DFT results

Compound  Symmetry  Case  Theory  Result
Be2H4BNO3F2  R3, rhombohedral  Si_B, site fraction 1/4  r2SCAN+D3(BJ)  substitutional energy 2.11 eV
FePdNi  I4mm  neutral Ni-on-Fe antisite, 27-atom cell, from the pure elements  DFT (PBEsol)  E_form -0.05 eV